Calculated properties

CuPd2Ni2 (Cmcm) was studied in MACE-MPA-0 (machine-learned potential), where its bulk modulus B equals 163 GPa. Within PBEsol, Co2NiGa3 (P-3m1) is found to have a bulk modulus B of 185 GPa. Within PET-MAD-S 1.6 (machine-learned potential), Ti6SiC2N2 (C2/m) is found to have a bulk modulus B of 185 GPa. Within PET-OMAD-S (machine-learned potential), Sc3Y5P8 (R-3m) is found to have a bulk modulus B of 87 GPa. Experiment gives SiO2 (P3221) a bulk modulus of 37.4 GPa (alpha-quartz, single crystal, 298 K, isothermal, ultrasonic interferometry). alpha-quartz SiO2 was studied in PBEsol, where its bulk modulus B equals 30 GPa. Ni5Co4 (I4/mmm) was studied in PBEsol, where its bulk modulus B equals 237 GPa. Within PBEsol, IrMnSi2 (C2/m) is found to have a bulk modulus B of 262 GPa. Within PBEsol, Ni5Pt3Sn8 (C2/m) is found to have a bulk modulus B of 136 GPa. orthorhombic InS was studied in PBEsol, where its bulk modulus B equals 33 GPa. Within PBEsol, GaCo2Y2 (P4/mbm) is found to have a bulk modulus B of 96 GPa. Ga4Co3Fe (P4/mmm) was studied in PBEsol, where its bulk modulus B equals 201 GPa. Within PBEsol, Ni3Mg (P-4m2) is found to have a bulk modulus B of 155 GPa. Within PET-OMAD-S (machine-learned potential), ScIn4N5 (Cm) is found to have a bulk modulus B of 133 GPa. Within CHGNet 0.3.0 (machine-learned potential), Co3FeMo (P1) is found to have a bulk modulus B of 192 GPa. Co6WTa3 (P1) was studied in PET-OMat-S (machine-learned potential), where its bulk modulus B equals 230 GPa. Within PET-MAD-S 1.6+D3(BJ) (machine-learned potential), Ga8Se3S5 (Cm) is found to have a bulk modulus B of 35 GPa. Within PBEsol, BaLaNO (Pmc21) is found to have a bulk modulus B of 56 GPa. Within PBEsol, GaHg2NaO4 (I-42m) is found to have a bulk modulus B of 79 GPa. CrZrVHfN4 (Pmm2) was studied in HSE06, where its bulk modulus B equals 238 GPa. Ca2W2N5 (C2/m) was studied in PBEsol, where its bulk modulus B equals 133 GPa. Fe2VTiTa2 (C2/m) was studied in r2SCAN, where its bulk modulus B equals 223 GPa. W7Ag (Cmmm) was studied in PET-MAD-S 1.6 (machine-learned potential) (remark: doubtful: the cell is unstable against strain in DFT), where its bulk modulus B equals 219 GPa. Pd7Fe2 (Fmmm) was studied in PBEsol, where its bulk modulus B equals 196 GPa. Cu6SrBaO8 (Immm) was studied in MACE-MPA-0 (machine-learned potential), where its bulk modulus B equals 74 GPa. NbTa3S8 (Immm) was studied in PET-OMAD-S (machine-learned potential) (remark: doubtful: the cell is unstable against strain in DFT), where its bulk modulus B equals 118 GPa. MgNiO3 (R-3) was studied in PBEsol, where its bulk modulus B equals 180 GPa. MnHf3N (Cmcm) was studied in PBEsol, where its bulk modulus B equals 188 GPa. Within PET-OMat-S (machine-learned potential), NiPtCoSi3 (R3m) is found to have a bulk modulus B of 148 GPa. SnCo4Hf8Sb3 (Cm) was studied in PET-OMat-S (machine-learned potential), where its bulk modulus B equals 116 GPa. ScInAl2N4 (C2/m) was studied in PET-OMat-S (machine-learned potential), where its bulk modulus B equals 199 GPa. In the lab, SnTe (Fm-3m) shows a bulk modulus of 43.3 GPa (cubic, single crystal, 250 K, from single-crystal elastic constants). Within rVV10, NaCl-type SnTe is found to have a bulk modulus B of 41 GPa. PtK2I3Br (Amm2) was studied in PBEsol, where its bulk modulus B equals 10 GPa.